Simulation summary

1. diamond (carbon), Mg–S complex (Mg$_\text{C}$–S$_\text{C}$), charge +1, spin 1/2, about C3v symmetry, nucleus: C with 4 C at 1.50 to 1.55 Å, 2.4 Å from the atom with the most spin, mean of 3 alike: DFT-HSE06 principal ¹³C hyperfine coupling constant of smallest magnitude 4.14 MHz, ¹³C hyperfine principal value A$_{2}$ (intermediate in magnitude) 4.14 MHz, A(¹³C) principal value (largest in magnitude) 8.89 MHz, core-polarization contribution to the ¹³C isotropic hyperfine coupling constant -1.15 MHz
2. 4H-silicon carbide, Be substituting for C (Be$_\text{C}$), 4H polytype, charge +3, spin 1/2, on the quasi-cubic site of C, about C1 symmetry, nucleus: C with 4 Si at 1.84 to 1.90 Å, 3.64 Å from the atom with the most spin: DFT-HSE06 principal ¹³C hyperfine coupling constant of smallest magnitude 12.3 MHz, ¹³C hyperfine principal value A$_{2}$ (intermediate in magnitude) 12.5 MHz, A(¹³C) principal value (largest in magnitude) 20.4 MHz, core-polarization contribution to the ¹³C isotropic hyperfine coupling constant -2.34 MHz